Calculated properties

When Ta4Nb3Au2 in C2/m, monoclinic is calculated with r²SCAN, the DOS at E_F with SOC is 0.86 per eV per atom.